Compound, System, Theory, Remark, Result
"4H-SiC(0001) with 1 ML of OH atop Si, after OH-to-F exchange at 1.0 sites per nm²", surface unit cell of 0.98 nm², HSE06//r²SCAN+rVV10, on the hexagonally stacked one of this polytype's two terraces; r2SCAN+rVV10 missed its lab check on level shifts; the starting surface has a lower form, highest occupied level of the slab's upper half (relative to vacuum) -6.55 eV; lowest unoccupied level of the slab's upper half (relative to vacuum) -3.03 eV
"fluorinated rutile SnO2(110), with 4.7 terminal F and 4.7 bridging F per nm², after adsorbing 1.6 HF per nm²", 1.29 nm² cell, HSE06//r²SCAN+rVV10, sensitive to the slab's thickness, highest occupied level of the slab's upper half (relative to vacuum) -10.95 eV; lowest unoccupied level of the slab's upper half (relative to vacuum) -7.65 eV
pristine a-InGaZnO₄ after substitution of S for 6.0 O/nm², surface unit cell of 1.16 nm², HSE06//r²SCAN+rVV10, "a rebuilt layer, which a real surface needn't reach; one patch of a glass that a learned potential made", highest occupied level of the slab's upper half (relative to vacuum) -7.25 eV; lowest unoccupied level of the slab's upper half (relative to vacuum) -4.80 eV
"rearranged, initially bare monoclinic HfO₂(001) surface in which 5.7 O atoms per nm² have each been replaced by 2 F", surface unit cell of 1.05 nm², r²SCAN+rVV10, -, highest occupied level of the slab's upper half (relative to vacuum) -8.92 eV; lowest unoccupied level of the slab's upper half (relative to vacuum) -3.88 eV
initially clean GaN(101̄0) with 2.0 adsorbed HCl molecules per nm², surface unit cell of 0.99 nm², HSE06//r²SCAN+rVV10, -, highest occupied level of the slab's upper half (relative to vacuum) -7.22 eV; lowest unoccupied level of the slab's upper half (relative to vacuum) -4.23 eV
rearranged configuration of a-Si₃N₄ with surface NH₂ and NH after HF adsorption at 1.7 molecules/nm², surface unit cell of 1.16 nm², HSE06//r²SCAN+rVV10, "a rebuilt layer, which a real surface needn't reach; one patch of a glass that a learned potential made", highest occupied level of the slab's upper half (relative to vacuum) -5.63 eV; lowest unoccupied level of the slab's upper half (relative to vacuum) -0.68 eV
restructured a-SiO₂ with OH groups after adsorption of 5.5 HF molecules per nm², surface unit cell of 1.45 nm², HSE06//r²SCAN+rVV10, "a rebuilt layer, which a real surface needn't reach; one patch of a glass that a learned potential made", highest occupied level of the slab's upper half (relative to vacuum) -9.48 eV; lowest unoccupied level of the slab's upper half (relative to vacuum) -1.89 eV
"initially bare Si0.5Ge0.5(100), with buckled dimers (p(2×2)), after adsorbing 1.6 Br per nm²", surface unit cell of 1.23 nm², r²SCAN+rVV10, one random arrangement of the alloy; this method missed its lab check on level shifts, highest occupied level of the slab's upper half (relative to vacuum) -5.54 eV; lowest unoccupied level of the slab's upper half (relative to vacuum) -4.90 eV
initially clean InP(110) with 2.0 adsorbed HF molecules per nm², surface unit cell of 1.47 nm², r²SCAN+rVV10, "a rebuilt layer, which a real surface needn't reach; this method missed its lab check on level shifts", highest occupied level of the slab's upper half (relative to vacuum) -5.28 eV; lowest unoccupied level of the slab's upper half (relative to vacuum) -3.77 eV
AlN(0001) (initially 0.75 ML NH₂ + 0.25 ML NH₃ filling the Al top sites) with 3.0 Br atoms per nm² in place of NH₂, surface unit cell of 1.00 nm², HSE06//r²SCAN+rVV10, "a rebuilt layer, which a real surface needn't reach; the polar slab has an unscreened field", highest occupied level of the slab's upper half (relative to vacuum) -7.06 eV
initially bare α-Al₂O₃(0001) slab carrying 2.9 adsorbed HBr per nm², surface unit cell of 1.37 nm², HSE06//r²SCAN+rVV10, -, highest occupied level of the slab's upper half (relative to vacuum) -8.15 eV; lowest unoccupied level of the slab's upper half (relative to vacuum) -2.58 eV
"hydroxylated monoclinic ZrO₂(1̄11), with 4.5 bridging OH per nm²", surface unit cell of 1.33 nm², HSE06//r²SCAN+rVV10, -, highest occupied level of the slab's upper half (relative to vacuum) -7.20 eV; lowest unoccupied level of the slab's upper half (relative to vacuum) -1.72 eV